Calculated properties

* Ti₃VCo₄ [P4/mmm]: PBEsol+DMFT largest long-lived d-shell local moment in the paramagnetic state 0.590 μ_B, maximum equal-time d-shell moment 1.989 μ_B, mass enhancement m*/m 1.764
* (11-20)-oriented NaF₃ surface [R-3m], 3.7 Å thick film: vdW-DF2 ionization potential (IP) 8.82 eV
* Zn2SeTe [Cm]: PBEsol effective mass of electrons 0.09 m_e
* ordered PbS₀.₇₅Se₀.₂₅ [Fmm2], neutral antisite S on the Pb sublattice (S_{Pb}) (next to 5 S and 1 Se), 32-atom simulation cell, with respect to the elemental phases: SevenNet-l3i5 (machine-learned potential) ΔE_f 2.48 eV
* La₃NOS₂ [C2/m]: vdW-DF (remark: doubtful: it includes the strain energy of another functional's geometry) E_f -2.62 eV per atom
* (101)-oriented Ti₃Bi surface [I4/mcm], 11.8 Å thick film: LDA (remark: doubtful: it includes the strain energy of another functional's geometry) γ_surf 1.70 J/m²
* (001)-oriented Y₂OS₂ surface [P2₁/c], 13.4 Å thick film: GAM CBM depth below vacuum 3.38 eV
* CoNi3Ge2Si2 [Amm2], Ir substituting for Co, 1 in 4: N12 DOS within ~0.4 eV of E_F 0.254 states/eV per atom